DFT results

compound; system; theory; remark; result
the gas-phase reaction PtCl2(PMe3)2 → PtCl(PMe3)2 + Cl; -; a collision-limit estimate on PBE0-D3(BJ); not checked against measurements; "log10 of an upper bound on the high-pressure rate constant in s⁻¹ (200 °C) -24.8; log10 of an upper bound on the high-pressure rate constant in s⁻¹ (300 °C) -17.4; log10 of an upper bound on the high-pressure rate constant in s⁻¹ (400 °C) -12.2"
gas-phase reaction IrCp(CO)(PMe3) → IrCp(PMe3) + CO; -; a collision-limit estimate on CCSD(T)//PBE0-D3(BJ); not checked against measurements; "log10 of an upper bound on the high-pressure rate constant in s⁻¹ (200 °C) -14.7; log10 of an upper bound on the high-pressure rate constant in s⁻¹ (300 °C) -8.9; log10 of an upper bound on the high-pressure rate constant in s⁻¹ (400 °C) -4.8"
the gas-phase reaction TiPh(NMe2)3 → Ti(NMe2)3 + Ph; -; a collision-limit estimate on r2SCAN-D4//PBE0-D3(BJ); not checked against measurements; "log10 of an upper bound on the high-pressure rate constant in s⁻¹ (200 °C) -14.8; log10 of an upper bound on the high-pressure rate constant in s⁻¹ (300 °C) -8.8; log10 of an upper bound on the high-pressure rate constant in s⁻¹ (400 °C) -4.6"
gas-phase reaction Zr(NMe2) → Zr + NMe2; -; a collision-limit estimate on ωB97M(2)//PBE0-D3(BJ); "not checked against measurements; a ground state's spin is unsure; spin-orbit coupling is treated only roughly"; "log10 of an upper bound on the high-pressure rate constant in s⁻¹ (200 °C) -20.7; log10 of an upper bound on the high-pressure rate constant in s⁻¹ (300 °C) -14.1; log10 of an upper bound on the high-pressure rate constant in s⁻¹ (400 °C) -9.5"
the gas-phase reaction MnCl2 → MnCl + Cl; -; a collision-limit estimate on CCSD(T)//PBE0-D3(BJ); not checked against measurements; "log10 of an upper bound on the high-pressure rate constant in s⁻¹ (200 °C) -31.1; log10 of an upper bound on the high-pressure rate constant in s⁻¹ (300 °C) -22.8; log10 of an upper bound on the high-pressure rate constant in s⁻¹ (400 °C) -16.9"
gas-phase reaction Ru(nacnac)3 → Ru(nacnac)2 + nacnac; nacnac: N,N'-dimethyl-2,4-pentanediiminato; a collision-limit estimate on ωB97M-V//PBE0-D3(BJ); "not checked against measurements; a ground state's spin is unsure"; "log10 of an upper bound on the high-pressure rate constant in s⁻¹ (200 °C) -13.8; log10 of an upper bound on the high-pressure rate constant in s⁻¹ (300 °C) -7.4; log10 of an upper bound on the high-pressure rate constant in s⁻¹ (400 °C) -3.0"
gas-phase reaction Ta(nBu)Cl4 → TaCl4 + nBu; -; a collision-limit estimate on ωB97M-V//PBE0-D3(BJ); not checked against measurements; "log10 of an upper bound on the high-pressure rate constant in s⁻¹ (200 °C) -2.8; log10 of an upper bound on the high-pressure rate constant in s⁻¹ (300 °C) 1.2; log10 of an upper bound on the high-pressure rate constant in s⁻¹ (400 °C) 4.0"
gas-phase reaction BMe2(OtBu) → BMe2 + OtBu; -; a collision-limit estimate on ωB97M(2)//PBE0-D3(BJ); not checked against measurements; "log10 of an upper bound on the high-pressure rate constant in s⁻¹ (200 °C) -42.7; log10 of an upper bound on the high-pressure rate constant in s⁻¹ (300 °C) -31.7; log10 of an upper bound on the high-pressure rate constant in s⁻¹ (400 °C) -24.0"
the gas-phase reaction SiPh(NMe2)3 → Si(NMe2)3 + Ph; -; a collision-limit estimate on ωB97M-V//PBE0-D3(BJ); not checked against measurements; "log10 of an upper bound on the high-pressure rate constant in s⁻¹ (200 °C) -28.2; log10 of an upper bound on the high-pressure rate constant in s⁻¹ (300 °C) -19.7; log10 of an upper bound on the high-pressure rate constant in s⁻¹ (400 °C) -13.7"
gas-phase reaction [YF3]2 → 2 YF3; -; a collision-limit estimate on ωB97M-V//PBE0-D3(BJ); not checked against measurements; "log10 of an upper bound on the high-pressure rate constant in s⁻¹ (200 °C) -9.5; log10 of an upper bound on the high-pressure rate constant in s⁻¹ (300 °C) -4.6; log10 of an upper bound on the high-pressure rate constant in s⁻¹ (400 °C) -1.2"
gas-phase reaction Ge(CF3)4 → Ge(CF3)3 + CF3; -; a collision-limit estimate on PBE0-D3(BJ); not checked against measurements; "log10 of an upper bound on the high-pressure rate constant in s⁻¹ (200 °C) -11.1; log10 of an upper bound on the high-pressure rate constant in s⁻¹ (300 °C) -5.6; log10 of an upper bound on the high-pressure rate constant in s⁻¹ (400 °C) -1.7"
gas-phase reaction Rh(hfac)(CO)2 → Rh(CO)2 + hfac; hfac: hexafluoroacetylacetonato; a collision-limit estimate on r2SCAN-D4//PBE0-D3(BJ); not checked against measurements; "log10 of an upper bound on the high-pressure rate constant in s⁻¹ (200 °C) -26.2; log10 of an upper bound on the high-pressure rate constant in s⁻¹ (300 °C) -17.8; log10 of an upper bound on the high-pressure rate constant in s⁻¹ (400 °C) -11.9"
gas-phase reaction AsCl2 → AsCl + Cl; -; a collision-limit estimate on ωB97M(2)//PBE0-D3(BJ); not checked against measurements; "log10 of an upper bound on the high-pressure rate constant in s⁻¹ (200 °C) -18.0; log10 of an upper bound on the high-pressure rate constant in s⁻¹ (300 °C) -12.2; log10 of an upper bound on the high-pressure rate constant in s⁻¹ (400 °C) -8.0"
gas-phase reaction Cu(hfac)2(PH3) → Cu(hfac)2 + PH3; hfac: hexafluoroacetylacetonato; a collision-limit estimate on PBE0-D3(BJ); not checked against measurements; log10 of an upper bound on the high-pressure rate constant in s⁻¹ (200 °C) 12.7
gas-phase reaction SMe → S + Me; -; a collision-limit estimate on ωB97M(2)//PBE0-D3(BJ); not checked against measurements; "log10 of an upper bound on the high-pressure rate constant in s⁻¹ (200 °C) -17.5; log10 of an upper bound on the high-pressure rate constant in s⁻¹ (300 °C) -11.6; log10 of an upper bound on the high-pressure rate constant in s⁻¹ (400 °C) -7.4"
the gas-phase reaction PCl2(OH) → PCl2 + OH; -; a collision-limit estimate on ωB97M-V//PBE0-D3(BJ); not checked against measurements; "log10 of an upper bound on the high-pressure rate constant in s⁻¹ (200 °C) -27.1; log10 of an upper bound on the high-pressure rate constant in s⁻¹ (300 °C) -19.3; log10 of an upper bound on the high-pressure rate constant in s⁻¹ (400 °C) -13.7"
gas-phase reaction PMe2(NMe2) → PMe2 + NMe2; -; a collision-limit estimate on PBE0-D3(BJ); not checked against measurements; "log10 of an upper bound on the high-pressure rate constant in s⁻¹ (200 °C) -10.9; log10 of an upper bound on the high-pressure rate constant in s⁻¹ (300 °C) -5.6; log10 of an upper bound on the high-pressure rate constant in s⁻¹ (400 °C) -1.9"
gas-phase reaction Ga(iPr-amd) → Ga + iPr-amd; iPr-amd: N,N'-diisopropylacetamidinato; a collision-limit estimate on ωB97M-V//PBE0-D3(BJ); not checked against measurements; "log10 of an upper bound on the high-pressure rate constant in s⁻¹ (200 °C) -22.5; log10 of an upper bound on the high-pressure rate constant in s⁻¹ (300 °C) -15.7; log10 of an upper bound on the high-pressure rate constant in s⁻¹ (400 °C) -10.8"
gas-phase reaction InCl2(NHiPr) → InCl2 + NHiPr; -; a collision-limit estimate on CCSD(T)//PBE0-D3(BJ); not checked against measurements; "log10 of an upper bound on the high-pressure rate constant in s⁻¹ (200 °C) -10.1; log10 of an upper bound on the high-pressure rate constant in s⁻¹ (300 °C) -4.9; log10 of an upper bound on the high-pressure rate constant in s⁻¹ (400 °C) -1.2"
the gas-phase reaction V(NH2)4 → V(NH2)3 + NH2; -; a collision-limit estimate on ωB97M-V//PBE0-D3(BJ); not checked against measurements; "log10 of an upper bound on the high-pressure rate constant in s⁻¹ (200 °C) -14.6; log10 of an upper bound on the high-pressure rate constant in s⁻¹ (300 °C) -8.7; log10 of an upper bound on the high-pressure rate constant in s⁻¹ (400 °C) -4.5"
the gas-phase reaction AuI → Au + I; -; a collision-limit estimate on r2SCAN-D4//PBE0-D3(BJ); not checked against measurements; "log10 of an upper bound on the high-pressure rate constant in s⁻¹ (200 °C) -11.6; log10 of an upper bound on the high-pressure rate constant in s⁻¹ (300 °C) -7.0; log10 of an upper bound on the high-pressure rate constant in s⁻¹ (400 °C) -3.9"
gas-phase reaction AlCl3(CO) → AlCl3 + CO; -; a collision-limit estimate on r2SCAN-D4//PBE0-D3(BJ); not checked against measurements; "log10 of an upper bound on the high-pressure rate constant in s⁻¹ (200 °C) 10.8; log10 of an upper bound on the high-pressure rate constant in s⁻¹ (300 °C) 11.9; log10 of an upper bound on the high-pressure rate constant in s⁻¹ (400 °C) 12.7"
gas-phase reaction GeEt3 → GeEt2 + Et; -; a collision-limit estimate on r2SCAN-D4//PBE0-D3(BJ); not checked against measurements; "log10 of an upper bound on the high-pressure rate constant in s⁻¹ (200 °C) -1.0; log10 of an upper bound on the high-pressure rate constant in s⁻¹ (300 °C) 2.7; log10 of an upper bound on the high-pressure rate constant in s⁻¹ (400 °C) 5.2"
gas-phase reaction GeCl2(NHMe2) → GeCl2 + HNMe2; -; a collision-limit estimate on r2SCAN-D4//PBE0-D3(BJ); not checked against measurements; "log10 of an upper bound on the high-pressure rate constant in s⁻¹ (200 °C) 5.9; log10 of an upper bound on the high-pressure rate constant in s⁻¹ (300 °C) 8.1; log10 of an upper bound on the high-pressure rate constant in s⁻¹ (400 °C) 9.6"